Calculated properties

* Si(111), with one OH on each top Si atom, band of the bend of OH bonded to Si (5 modes per cell) at the reacting site before the step O-H* + MoO2Cl2 → O-MoO2Cl* + HCl, 1.2 nm² cell: r2SCAN+rVV10 (remark: an idealized termination) harmonic frequency ω of the band's lowest-frequency mode 908 cm-1, harmonic wavenumber of the highest mode in the band 930 cm-1
* bare Ru(0001), band of the umbrella of CH3 bonded to N (2 modes per cell) at the reacting site before the step SiMe3* → SiMe2* + Me* (earlier: SiMe3(NMe2) dissociates at its bond to NMe2), 1.0 nm² cell: r2SCAN+rVV10 (remark: such values missed their lab check in r2SCAN+rVV10) harmonic frequency ω of the band's lowest-frequency mode 1423 cm-1, harmonic wavenumber of the highest mode in the band 1454 cm-1
* H-covered In0.5Ga0.5P(001)-2×2, band of the rock of CH3 bonded to Zn (2 modes per cell) at the reacting site after the step Zn(CH3)2(g) + H* → ZnCH3* + CH4(g) (at a surface P atom; with one H on each dimer), 1.3 nm² cell: r2SCAN+rVV10 (remark: the product may have lower forms) harmonic frequency ω of the band's lowest-frequency mode 682 cm-1, harmonic wavenumber of the highest mode in the band 690 cm-1
* alpha-cristobalite SiO₂ (101) surface carrying 4.9 × 10¹⁴ single silanols/cm², band of the bend of CH bonded to two C and Hf (mixed with the C-C stretch of CH bonded to two C and Hf; the highest in wavenumber of 5 such; 4 modes per cell) at the reacting site after the step O-Hf(C5H5)2Cl* + H2O → O-Hf(C5H5)2(OH)* + HCl (earlier: HfCp2Cl2 binds at O-H and loses Cl as HCl), 1.6 nm² cell: r2SCAN+rVV10 (remark: such values missed their lab check in r2SCAN+rVV10; the product may have lower forms) harmonic frequency ω of the band's lowest-frequency mode 1464 cm-1, harmonic wavenumber of the highest mode in the band 1475 cm-1
* chlorinated α-Al2O3(0001), with 5.1 terminal Cl and 5.1 bridging OH per nm², band of the antisymmetric Al-O stretch of OH bonded to three Al (7 modes per cell), 1.4 nm² cell: r2SCAN+rVV10 (remark: such values missed their lab check in r2SCAN+rVV10) harmonic frequency ω of the band's lowest-frequency mode 637 cm-1, harmonic wavenumber of the highest mode in the band 652 cm-1
* NH₂/NH-terminated β-Si₃N₄(0001) (6.0 NH₂ nm⁻², 6.0 NH nm⁻²), band of the symmetric C-H stretch of CH3 bonded to N (3 modes per cell) at the reacting site before the step N-Hf(NH2)(NMe2)2* + NH3 → N-Hf(NH2)2(NMe2)* + HNMe2 (earlier: Hf(NMe2)4 binds at N-H and loses NMe2 as HNMe2, then NH3 replaces the grafted group's NMe2 with NH2, releasing HNMe2), 1.5 nm² cell: r2SCAN+rVV10 (remark: such values missed their lab check in r2SCAN+rVV10) harmonic frequency ω of the band's lowest-frequency mode 2898 cm-1, harmonic wavenumber of the highest mode in the band 2920 cm-1
* (110) face of GaAs whose topmost Ga atoms each carry one OH and whose topmost As atoms each carry one H, band of the Ga-O stretch of OH bonded to Ga (4 modes per cell) at the reacting site before the step O-H* + SiMe3(NMe2) → O-SiMe3* + HNMe2, 1.4 nm² cell: r2SCAN+rVV10 harmonic frequency ω of the band's lowest-frequency mode 618 cm-1, harmonic wavenumber of the highest mode in the band 630 cm-1